Computed values

Task: estimate the r²SCAN result for an O vacancy with added S near the interface of monoclinic HfO2(001) on amorphous SiO2 (0.2 Å into the monoclinic HfO2 from interface 1) (remark: one site in one model; the defect moves or rebonds away from this site; not checked against measurements).
Answer: passivation reaction energy (negative if exothermic) exchanging atoms with orthorhombic S8 (Fermi level at mid-gap of monoclinic HfO2) -0.04 eV and passivation reaction energy (negative if exothermic) from H2S, releasing H2 (Fermi level at mid-gap of monoclinic HfO2) 0.24 eV

Q: What does r²SCAN give for a C dangling bond (backed by three C, a C on a Si site of the top layer) with added S near the interface of SiO2 on the polar faces of 4H-SiC (model 4) (in the 4H-SiC, 1.1 Å away from interface 1 with SiO₂, Si face (0001)) (remark: one site in one model; the site was built around H, so may be tight; a lower structure may be missing; its depth differs with its charge; not checked against measurements)?
A: The passivation reaction energy (negative if exothermic) exchanging atoms with orthorhombic S8 (Fermi level at mid-gap of 4H-SiC) is 0.78 eV and the passivation reaction energy (negative if exothermic) from H2S, releasing H2 (Fermi level at mid-gap of 4H-SiC) is 1.06 eV.

Task: estimate the HISS result for the nitrogen vacancy with an added sulfur atom near the interface of Si₃N₄ deposited on the polar faces of GaN (depth 1.4 Å in the GaN, Ga-polar (0001) face against Si₃N₄, interface 1) (remark: one site in one model; not checked against measurements).
Answer: passivation reaction energy (negative if exothermic) exchanging atoms with orthorhombic S8 (Fermi level at mid-gap of GaN) -2.24 eV and passivation reaction energy (negative if exothermic) from H2S, releasing H2 (Fermi level at mid-gap of GaN) -1.75 eV